Simulation summary

When a neutral titanium vacancy defect (5-fold site) in tetragonal BaCaTi2O6 (space group #99) (periodic cell with 30 atoms) is calculated with r²SCAN+rVV10 (remark: doubtful: the moment doesn't fit the electron count, so bands are partly filled on this k-mesh), the total magnetic moment per cell is 3.875 Bohr magnetons and the maximum local spin moment is 0.952 Bohr magnetons.
When the (010) surface of Cs2Te (space group Pnma) (8.6 Å film) is calculated with PBE0@PBE, the theoretical lowest direct bandgap is 2.822 eV. Experiment gives bulk Cs2Te (Pnma) a band gap of 3.3 eV.
We ran rev-vdW-DF2 on a nanosheet of monoclinic SnGeBi4Te8 (space group #12) (1L nanosheet) and found that its conduction band minimum below the vacuum level is 4.45 eV.
When a hcp Cu(10-10) slab (13.1 Å slab) is calculated with LDA, the E_vac − EF is 5.02 eV. In the lab, Cu (fcc, Fm-3m) shows a work function of 4.65 eV (polycrystal, photoelectric).
We ran GGA-PBE on a cubic W4GaS8(001) slab (space group #216) (14.7 Å slab) and found that its E_vac − EF is 4.63 eV.
When cubic Sc4CN3 (space group #221) is calculated with r²SCAN+D3(BJ), the E_form is -1.77 eV/atom.
We ran r²SCAN+rVV10 on the (010) surface of SnGeO4 (space group Cmmm) (6.6 Å film) and found that its ionisation energy is 8.08 eV.
When an antifluorite Li2S(110) slab (10.1 Å slab) is calculated with GGA-PBE, the surface energy σ is 0.51 J m⁻².
When an orthorhombic WMoO4(100) slab (space group #65) (10.5 Å slab) is calculated with PW91, the density of electronic states g(E) within roughly 0.2 eV on either side of the Fermi level is 0.411 states/eV per atom.
We ran PW91 on an orthorhombic WMo2Si6(010) slab (space group #71) (7.8 Å slab) and found that its density of electronic states g(E) within roughly 0.2 eV on either side of the Fermi level is 0.512 states/eV per atom.
We ran PBE+D3 on orthorhombic CdSnAsP (space group #24) and found that its atomic volume is 26.9 Å³ per atom.
We ran GGA-PBE on a Heusler VCo2Sn(110) slab (4.3 Å slab) and found that its spin polarization P close to the Fermi level is -1.23 %.